Compound & Space group & System & Theory & Remark & Result & expt. \\
\hline
rock-salt SnTe & Fm-3m & at 0.5 GPa & r²SCAN & - & length of lattice vector a 6.334 Å; mass density 6.437 g/cm³; ⟨d$_{NN}$⟩ 3.167 Å; shortest center-to-vertex distance in the Sn coordination polyhedron 3.167 Å; d$_{max}$ from Sn to its first coordination shell 3.167 Å; ΔV/V$_0$ -1.091 % & SnTe (fcc, Fm-3m) at ambient pressure: a = 6.313 Å (298 K); SnTe (rock salt, Fm-3m) at ambient pressure: density 6383 kg/m³, or 6.383 g/cm³ (300 K) \\
CuAu-ordered In$_{0.5}$Ga$_{0.5}$Sb & - & -1% isotropic strain within the (001) plane & PET-OMAD-S+D3(BJ) (machine-learned potential) & - & softest optical mode frequency at q = 0 (negative if unstable) 37.41 cm^-1 & - \\
Pb3O4 & P42/mbc & -2% uniaxial strain along [100] & GGA-PBEsol & - & harmonic mean of the directional hole effective masses 1.095 mₑ; strain-induced change in total energy -0.002 meV per atom; uniaxial stress (+ tensile, − compressive) 0.020 GPa & - \\
RuCoSi4 & R-3m & - & PET-OMat-S (machine-learned potential) & without LO-TO splitting & ω$_{max}$(Γ) 335 cm^-1 & - \\
RbBr & F-43m & - & GGA-PBEsol & - & total (electronic + ionic) dielectric constant 3.4 & RbBr (Fm-3m): static permittivity 4.83 (300 K) \\
cesium tetrachloromercurate & P2$_1$, no. 4 & under biaxial strain of +1.6% in the (010) plane, other dimensions fixed & GGA-PBEsol & - & strain-induced change in total energy 0.842 meV per atom; half-trace of the in-plane stress tensor (compression negative) 0.318 GPa & - \\
Sc$_2$AlGaP$_4$ & P4/mmm, no. 123 & - & GGA-PBE & - & formation energy -0.75 eV/atom & - \\
Mg$_2$PI & R3m, no. 160 & - & GW (G0W0 from PBE) & - & calculated smallest direct gap 2.156 eV & - \\
VTaCSi & R3m, no. 160 & - & DFT-LDA & - & calculated electronic band gap 0.00 eV & - \\
CsTlIBr & P4/mmm, no. 123 & - & r²SCAN & - & harmonic mean of the directional hole effective masses 0.613 mₑ & - \\
Be$_2$SbI & P3m1, no. 156 & - & PBE+D3(BJ) & - & softest optical mode frequency at q = 0 (negative if unstable) 43.74 cm^-1 & - \\
HfMoC & P31m & - & GGA-PBEsol & - & electronic density of states near the Fermi level (within about 0.2 eV) 0.580 states/eV per atom & - \\
vanadium diselenide & - & two-dimensional structure & GGA-PBE & doubtful & electronic density of states near the Fermi level (within about 0.2 eV) 0.496 states/eV per atom; degree of spin polarisation around E$_F$ -11.59 %; largest atomic spin magnetic moment 0.685 μB & - \\
Pb3HfZr2O9 & Cmmm & - & MACE-MPA-0 (machine-learned potential) & - & formation energy -2.59 eV/atom & - \\
Ba$_2$ZrTiO$_6$ & P4/mmm, no. 123 & - & GLLB-SC & - & conduction-band effective mass 0.83 mₑ & - \\
ordered Hf$_{0.5}$Ti$_{0.5}$O$_2$ & I4$_1$md, no. 109 & +1.5% isotropic strain within the (001) plane & TPSS & - & volume 11.9 Å3/atom & - \\
AgCNS & P6$_3$mc, no. 186 & - & GGA-PBEsol & - & mass density 3.187 g/cm³; ⟨d$_{NN}$⟩ 1.534 Å; length of lattice vector a 4.166 Å; c-axis lattice parameter 11.51 Å; Ag-site bond distance averaged over the first neighbor shell 2.134 Å & AgCNS (C2/c): density 3.746 g/cm³ \\
ZnCdSi$_2$O$_6$ & Cm, no. 8 & - & PET-OMat-S (machine-learned potential) & - & volume 9.9 Å3/atom & - \\
InAlPSb & Pmm2, no. 25 & under uniaxial strain of +2.25% in the [100] direction, other dimensions fixed & HSE06@PBE & - & calculated smallest direct gap 0.922 eV & - \\
CuGaCl$_4$ & P2/m, no. 10 & - & PBE+D3(BJ) & - & softest optical mode frequency at q = 0 (negative if unstable) -27.77 cm^-1 & - \\
ordered AlP$_{0.5}$Sb$_{0.5}$ & R3m, no. 160 & - & WC & - & harmonic mean of the directional hole effective masses 0.215 mₑ & - \\
LuCoGa$_5$ & P4/mmm, no. 123 & -2% axial strain in the [001] direction & DFT-LDA & - & electronic density of states near the Fermi level (within about 0.2 eV) 0.266 states/eV per atom; strain-induced change in total energy 3.487 meV per atom; uniaxial stress (+ tensile, − compressive) -3.532 GPa & - \\
Ba2ZrSnO6 & P4/mmm & -0.5% uniaxial strain along [100] & rigid-ion Morse (force field) & - & volume 14.4 Å3/atom & - \\
NaScZn$_4$P$_4$ & P2/m, no. 10 & - & GGA-PBEsol & - & bulk elastic modulus 77 GPa & - \\